bare (110) face of tungsten, dicarbonyl(methylcyclopentadienyl)(nitrosyl)molybdenum adsorbed on a full inhibitor layer of acetic acid (bound by AcOH → C2H3O2* + ½ H2; 7.4 per nm²), cell footprint 1.48 nm² / r2SCAN+rVV10 (remark: not checked against measurements) / molecular E_ads, negative for exothermic adsorption: -0.53 eV
amorphous SiO2 film surface with an areal OH density of 4.1/nm², imidazole adsorbed, cell footprint 1.45 nm² / r2SCAN+rVV10 (remark: not checked against measurements; one patch of a glass that a learned potential made; the slab has a lower form) / molecular E_ads, negative for exothermic adsorption: -1.29 eV
a-Si3N4 with 4.3 NH2/nm² and 4.3 NH/nm², MoCl5 adsorbed on a full inhibitor layer of butanoic acid (bound by nPrCOOH + NH2* → C4H7O2* + NH3; 4.3 per nm²), less one molecule per cell,, cell footprint 1.16 nm² / optB88-vdW//r2SCAN+rVV10 (remark: not checked against measurements; one patch of a glass that a learned potential made; the slab has a lower form) / molecular E_ads, negative for exothermic adsorption: -1.10 eV
amorphous Al2O3 film surface with an areal OH density of 7.2/nm², WCl5 adsorbed on a full inhibitor layer of (dimethylamino)trimethylsilane (bound by SiMe3(NMe2) + H* → SiC3H9* + C2H7N; 2.7 per nm²), less one molecule per cell,, cell footprint 1.11 nm² / HSE06-D3(BJ)//r2SCAN+rVV10 (remark: not checked against measurements; one patch of a glass that a learned potential made; the slab has a lower form) / molecular E_ads, negative for exothermic adsorption: -1.77 eV
bare (0001) face of ruthenium, methoxo(methyl)bis(methylcyclopentadienyl)hafnium adsorbed on a full inhibitor layer of acetic acid (bound by AcOH → C2H3O2* + ½ H2; 7.6 per nm²), less one molecule per cell,, cell footprint 1.57 nm² / r2SCAN+rVV10 (remark: not checked against measurements) / molecular E_ads, negative for exothermic adsorption: -0.62 eV